Calculated properties

Compound, Symmetry, System, Method, Remark, Conduction-band effective mass [m_e], measured
TaVSe₅, "Pm, monoclinic", -, PBE+D3(BJ), doubtful: the gap is so narrow that the bands may be inverted, 1.41, -
AlSb, F-43m, +2.4% biaxial strain in the (111) plane, RPBE, -, 0.17, unstrained AlSb (F-43m): electron mass = 0.3 m_e (mean value)
Sc2BiSbSe4Te2, -, "sheet, +2% biaxial strain in its plane", WC, -, 0.17, -
Mg₂TiGeO₆, "R3, rhombohedral", "biaxial ε_∥ = -2.4%, (101̄0) plane", DFT (PBE), -, 1.43, -
Cu₂S, "Pn3̄m, cubic", -, DFT (PBEsol), -, 0.20, -
ordered Mg₀.₅Zn₀.₅Se, "Cm, monoclinic", -, PBE+D3, -, 0.14, -
ScPbSbBr₂, "P6̄m2, hexagonal", -, rVV10, -, 0.32, -
Pb₂ZrTiO₆, "P4/mmm, tetragonal", -, DFT (PBE), doubtful: the differences between the cells may be largely numerical noise or rounding, 0.80, -